Pb3Ti2SnO9 (Pm), +0.75% biaxial strain in the (001) plane; r²SCAN; d_max from Ti to its first coordination shell: 2.273 Å; strain along the (001) plane normal: -0.517 %
TiTaNb2Co4 (Amm2), -1.6% uniaxial strain along [001]; GGA-PBEsol; d_max from Ti to its first coordination shell: 2.839 Å; average transverse strain: 0.610 %
TiSiO4 (C2/m), +1.5% uniaxial strain along [010]; r²SCAN; d_max from Ti to its first coordination shell: 1.949 Å; average transverse strain: -0.404 %
GeSi₃TiV (C2, monoclinic), uniaxial [001] strain of -1.6%; GGA-PBE; d_max from Ti to its first coordination shell: 2.830 Å; average transverse strain: 0.365 %
CaTi2O4 (Cmcm); GGA-PBE; d_max from Ti to its first coordination shell: 2.125 Å
ZrTi3Si4 (Pm), +3.6% biaxial strain in the (001) plane; GGA-PBEsol; d_max from Ti to its first coordination shell: 2.826 Å; strain along the (001) plane normal: -2.914 %
CN₃Ti₄ (C2/m, monoclinic), -1% equibiaxial strain in (010); GGA-PBE; d_max from Ti to its first coordination shell: 2.147 Å; strain along the (010) plane normal: 0.562 %
titanium(IV) oxide(B), -3% equibiaxial strain in (001); GGA-PBEsol; d_max from Ti to its first coordination shell: 2.149 Å; strain along the (001) plane normal: 2.969 %
HfO₈Ti₃ (C2/m, monoclinic), uniaxial [001] strain of -1.5%; GGA-PBE; d_max from Ti to its first coordination shell: 2.036 Å; average transverse strain: 0.536 %
Cl₃I₃Ti₂ (Amm2, orthorhombic), uniaxial [100] strain of -1%; PBE+D3(BJ); d_max from Ti to its first coordination shell: 2.990 Å; average transverse strain: 0.174 %
HfO₈TiZr₂ (Pm, monoclinic), -0.75% equibiaxial strain in (100); GGA-PBEsol; d_max from Ti to its first coordination shell: 2.292 Å; strain along the (100) plane normal: 0.443 %
HfMgO₅Ti (Amm2, orthorhombic), -2% equibiaxial strain in (100); GGA-PBEsol; d_max from Ti to its first coordination shell: 2.137 Å; strain along the (100) plane normal: 1.540 %
Pt₃SSe₇Ti (Pm, monoclinic), uniaxial [010] strain of +1.6%; r2SCAN+D3(BJ); d_max from Ti to its first coordination shell: 2.722 Å; average transverse strain: -0.672 %
HfN₈Ti₇ (P2/m, monoclinic), -0.5% equibiaxial strain in (100); GGA-PBEsol; d_max from Ti to its first coordination shell: 2.166 Å; strain along the (100) plane normal: 0.305 %
GaSbTi (Fdd2, orthorhombic), +1.6% equibiaxial strain in (010); GGA-PBEsol; d_max from Ti to its first coordination shell: 3.481 Å; strain along the (010) plane normal: -0.700 %
HfO₈TaTi₂ (Pmmm, orthorhombic), -1% equibiaxial strain in (001); r²SCAN; d_max from Ti to its first coordination shell: 2.041 Å; strain along the (001) plane normal: 0.456 %